{"compound": "cubic NaBr(110)/tetragonal CuGaS2(101) heterointerface, coincidence cell 2", "method": "r2SCAN+rVV10 with HSE06 band edges", "valence-band offset (film minus the substrate) [eV]": -2.52, "conduction-band offset (film minus the substrate) [eV]": 0.630}
{"compound": "Pmmn CuTe(001) on P-4m2 Ga2AsP(100) [zincblende (110)], fit 2", "method": "r2SCAN+rVV10", "remark": "this method failed a lab check: work of separation", "work of separation per unit area [J/m2]": 0.290}
{"compound": "Ga0.3125Al0.6875N/AlN interface grown on AlN(10−10)", "method": "HSE06 + SOC", "remark": "this method failed a lab check: barrier for holes", "valence-band offset (first layer minus the second layer) [eV]": 0.289}
{"compound": "trigonal Ge2As2Te5(0001)/tetragonal BaS3(100) heterointerface", "method": "r2SCAN+rVV10 with HSE06 band edges", "valence-band offset (film minus the substrate) [eV]": 1.22, "conduction-band offset (film minus the substrate) [eV]": -0.785}